Task: estimate the r2SCAN result for ordered MgS$_{0.4}$Se$_{0.4}$Te$_{0.2}$ (R3m).
Answer: hole eff. mass (directional harmonic avg.) 0.510 m_0

Q: What does PBEsol give for TiZrNi (I4mm)?
A: The Debye temperature from elastic wave velocities is 340.6 K.

Q: What does r2SCAN give for BaSnN$_{2}$ (I$\bar{4}$2d)?
A: The mean high-frequency relative permittivity is 6.247 and the n$_{∞}$ (orientational average) is 2.499.

Q: What does r2SCAN give for Al$_{2}$B$_{2}$AsBi$_{3}$ (C2) (remark: doubtful: the gap is so narrow that the bands may be inverted)?
A: The electron band mass is 0.04 m_0.

Task: estimate the r2SCAN result for CdZn$_{2}$S$_{3}$ (Cc) (remark: without LO-TO splitting).
Answer: highest Γ-point phonon frequency 328 cm^-1

Q: What does PBEsol give for Sr$_{3}$Zn$_{4}$ (Immm)?
A: The calculated band gap is 0.00 eV.

Task: estimate the HISS result for Mo$_{2}$N (R$\bar{3}$m).
Answer: minimum optical phonon frequency ω$_{min}$ at the Γ point (imaginary modes negative) 123.6 cm^-1

Q: What does HSE12s give for TaPt$_{5}$ (P2/m)?
A: The calculated band gap is 0.00 eV.

Task: estimate the PET-OMat-S (machine-learned potential) result for CaMnSiCO$_{6}$ (R3).
Answer: volume 12.5 Å³ per atom

Task: estimate the BLYP result for Hf3TiN4 (Pmmm).
Answer: formation energy from the elements -1.67 eV/atom

Q: What does WC give for LaCd$_{5}$ (P6/mmm)?
A: The density of states within about 0.2 eV of the Fermi energy is 0.457 states/eV per atom.

Task: estimate the HISS result for ordered Ba$_{2.5}$Ca$_{1.5}$Cd (P1).
Answer: calculated band gap 0.00 eV

Task: estimate the PBEsol result for KTlIn$_{2}$F$_{4}$ (Pm).
Answer: volume 19.4 Å³ per atom

Task: estimate the PBEsol result for MgAg$_{2}$GeSe$_{4}$ (I$\bar{4}$2m).
Answer: volume 25.3 Å³ per atom

Task: estimate the PET-MAD-S 1.6 (machine-learned potential) result for TiMo$_{2}$Ru (I4/mmm).
Answer: Voigt–Reuss–Hill shear modulus 85.23 GPa, Hill-averaged Young's modulus 220.3 GPa, stiffness matrix element C11 285.6 GPa, stiffness matrix element C12 151.1 GPa, stiffness matrix element C13 98.19 GPa and stiffness matrix element C33 324.0 GPa

Q: What does PET-OMat-S (machine-learned potential) give for TiTa$_{3}$Si$_{2}$ (Fmm2) (under biaxial strain of +1.5% in the (001) plane)?
A: The strain energy is 7.689 meV atom⁻¹ and the mean in-plane normal stress in the tension-positive convention is 5.012 GPa.